DFT results

MS-PBEl predicts that Ti$_{3}$RuCoCu (I4/mmm) (I4/mmm ordering, 100% unlike pairs) (remark: doubtful: it includes the strain energy of another functional's geometry) has a heat of formation of -0.44 eV/atom.
MS0 predicts that Pb$_{3}$SnSe$_{4}$ (C2/m) has a heat of formation of -0.47 eV/atom.
MS2 predicts that ordered ZnS$_{0.2}$Te$_{0.8}$ (R$\bar{3}$m) has a heat of formation of -0.18 eV/atom.
DFT (r2SCAN) gives Li$_{2}$BaGeSTeSe$_{2}$ (Cm) a heat of formation of -1.29 eV/atom.